DFT results

- Cs8As2Se in Immm: HSE06 hybrid DFT calculated minimum direct band gap 1.32 eV, calculated fundamental gap including spin–orbit effects 1.02 eV
- Ga2ZnPdCa in I-4m2: r2SCAN meta-GGA average volume of calcium atoms by Bader partitioning 14.3 Å3, average volume of palladium atoms by Bader partitioning 22.8 Å3, average volume of zinc atoms by Bader partitioning 17.2 Å3, average volume of gallium atoms by Bader partitioning 19.9 Å3
- IrCsO4 in I41/a: r²SCAN shifted to the HSE06 gap n(E ⊥ c) at 589 nm 2.04, refractive index at 589 nm for light polarized along c 2.03
- Zn3Mg4Ca2 in C2/m: r2SCAN meta-GGA electron occupation of the 3d subshell per zinc atom 10, centre of gravity of the occupied Zn 3d states with respect to the Fermi energy -7.47 eV
- Pb2KBr5 in I4/mcm: r²SCAN shifted to the HSE06 gap+SOC n(E ⊥ c) at 589 nm 2.42, refractive index at 589 nm for light polarized along c 2.34; vs measured: Pb2KBr5 (monoclinic, P21/c): refractive index 2.189 (at 630 nm, least principal value), refractive index 2.247 (at 630 nm, greatest principal value)
- Ga7Cu2Y3 in R-3m: r2SCAN meta-GGA electron occupation of the 4d subshell per yttrium atom 2.2, centre of gravity of the occupied Y 4d states with respect to the Fermi energy -2.21 eV, electron occupation of the 3d subshell per copper atom 9.7, centre of gravity of the occupied Cu 3d states with respect to the Fermi energy -3.67 eV, electron occupation of the 4s subshell per gallium atom 1.0, centre of gravity of the occupied Ga 4s states with respect to the Fermi energy -6.90 eV
- IOCl in P21/c: HSE06 hybrid DFT calculated minimum direct band gap 2.69 eV, calculated fundamental gap including spin–orbit effects 2.30 eV, calculated direct gap Eg,dir with spin-orbit coupling included 2.62 eV
- Mg17LaBa in R3m: r2SCAN meta-GGA bulk modulus B 36 GPa
- Cu3SeCl2 in Cc: r2SCAN meta-GGA average volume of copper atoms by Bader partitioning 14.5 Å3, average volume of selenium atoms by Bader partitioning 27.1 Å3, average volume of chlorine atoms by Bader partitioning 24.5 Å3
- MoW3Te4Se4 in P-6m2: r²SCAN+rVV10 shear modulus G 35.0 GPa, Young's modulus 83.7 GPa, Poisson's ratio ν 0.20, theoretical density 8.86 g/cc, B 37.0 GPa, universal anisotropy 3.1
- InCr5S8 in C2/m: r²SCAN shifted to the HSE06 gap calculated optical absorption onset relative to Eg 0.59 eV, photon energy hν at the 10 per micron onset of direct absorption 2.52 eV, absorption coefficient at 589 nm from direct transitions 0.00 per μm, limiting efficiency of a 0.5-micrometre-thick solar cell based on the direct absorption spectrum 11.5 %
- Ga2Au2Pd in C2/m: r2SCAN meta-GGA second-order elastic constant C44 51.0 GPa, second-order elastic constant C55 42.3 GPa, second-order elastic constant C66 39.8 GPa, second-order elastic constant C15 0.5 GPa, second-order elastic constant C25 -3.0 GPa, second-order elastic constant C35 -0.4 GPa
- Co4As3P in Pm: r2SCAN meta-GGA Co 3d PDOS at EF (states/eV/Co atom) 0.44, As 4s PDOS at EF (states/eV/As atom) 0.036, As 4p PDOS at EF (states/eV/As atom) 0.17, P 3p PDOS at EF (states/eV/P atom) 0.16
- MnCsO4 in Pnma: r²SCAN+SOC energy separation of the spin-split valence bands 0.00 meV, valence-band spin-splitting coefficient α 0.00 eV Å, spin splitting of the conduction band 0.00 meV, k-linear conduction-band spin-splitting coefficient 0.00 eV Å
- AuMn4S8 in F-43m: r²SCAN+SOC spin-only saturation magnetization μ₀M_s 0.62 T
- Al2BaTe4 in I4/m: r²SCAN+rVV10 average volume of barium atoms by Bader partitioning 32.5 Å3, average volume of aluminum atoms by Bader partitioning 8.0 Å3, average volume of tellurium atoms by Bader partitioning 48.4 Å3
- NiPbBaF6 in P3: r²SCAN+U valence band effective density of states Nv at room temperature 5.9e+20 per cm³, energy separation to the next valence band of the same spin 0.13 eV, separation of the valence-band edges of the two spin channels 0.15 eV
- Mg4Ir7As6 in Im-3m: r2SCAN meta-GGA dip position in the reflection spectrum 460 nm, dip reflectance 40 %
- ZrFeZn4 in F-43m: r2SCAN meta-GGA perceptual lightness L* 79, color coordinate a* 0.00, b* 2, chroma (C*ab) 2
- HfNbRu2 in Pmma: r2SCAN meta-GGA Nb–Ru nearest-neighbor distance 2.72 angstrom, Hf–Ru nearest-neighbor distance 2.74 angstrom
- Ga2ZrHf in Amm2: r2SCAN meta-GGA average QTAIM charge of Hf 1.34 e, average QTAIM charge of Zr 1.38 e, average QTAIM charge of Ga -1.36 e
- Ag5Cu2La4 in P2/m: r2SCAN meta-GGA La 5d PDOS at EF (states/eV/La atom) 1.25, La 4f PDOS at EF (states/eV/La atom) 0.13, Cu 3d PDOS at EF (states/eV/Cu atom) 0.080, Ag 4d PDOS at EF (states/eV/Ag atom) 0.041
- ZnIrCa2 in Amm2: r2SCAN meta-GGA ħω_p (intraband, unscreened) 3.70 eV, smallest principal Drude plasma energy ħω_p 2.80 eV, first (lowest) plasmon energy 6.51 eV, −Re(ε)/Im(ε) at a wavelength of 633 nm 0.38, solar absorptivity of the opaque material 46 %, T_lum (film thickness 10 nm) 33 %
- Fe2Tl3Cl9 in P-3m1: r²SCAN+U+rVV10 shifted to the HSE06 gap photon energy hν at the 1 per micron onset of direct absorption 2.94 eV, calculated optical absorption onset relative to Eg 0.20 eV, photon energy hν at the 10 per micron onset of direct absorption 3.03 eV, absorption coefficient at 589 nm from direct transitions 0.00 per μm, limiting efficiency of a 0.5-micrometre-thick solar cell based on the direct absorption spectrum 5.1 %
- Al2CuRh in Cmme: r2SCAN meta-GGA spectral width of the indefinite-permittivity range 0.00 eV, mean imaginary part of the interband dielectric function from 800 to 2500 nm 15
- Ga2CuTi in P4/mmm: r2SCAN meta-GGA DOS at EF 0.38 per eV per atom
- CoUP2 in P4/nmm: r2SCAN meta-GGA average volume of uranium atoms by Bader partitioning 19.3 Å3, average volume of cobalt atoms by Bader partitioning 10.5 Å3, average volume of phosphorus atoms by Bader partitioning 17.3 Å3
- Ag3VO4 in C2/c: r2SCAN meta-GGA main component Vzz of the EFG tensor at V 1.86 ×10²¹ V/m², ηQ(V) 0.45, abs(CQ) for V 2.34 MHz, highest ν_NQR(V) 0.490 MHz
- K4(H2P2O7)2·H2O in C2/c: r2SCAN meta-GGA average volume of potassium atoms by Bader partitioning 20.4 Å3, average volume of hydrogen atoms by Bader partitioning 1.5 Å3, average volume of phosphorus atoms by Bader partitioning 3.0 Å3, average volume of oxygen atoms by Bader partitioning 18.3 Å3
- In2Ni9Dy in P4/mbm: r2SCAN meta-GGA nearest-neighbour Ni–Ni distance 2.36 angstrom, Ni–In nearest-neighbor distance 2.59 angstrom, Dy–Ni nearest-neighbor distance 2.99 angstrom
- Ba2TiO6Te in R3: r2SCAN meta-GGA electron occupation of the 5p subshell per tellurium atom 1.8, Te 5p-band center vs. VBM (occupied states) -5.70 eV, electron occupation of the 2p subshell per oxygen atom 5.1, O 2p-band center vs. VBM (occupied states) -3.20 eV
- Ga12Bi2Sr6O27 in R3: r2SCAN meta-GGA average volume of strontium atoms by Bader partitioning 17.3 Å3, average volume of bismuth atoms by Bader partitioning 21.3 Å3, average volume of gallium atoms by Bader partitioning 9.0 Å3, average volume of oxygen atoms by Bader partitioning 16.1 Å3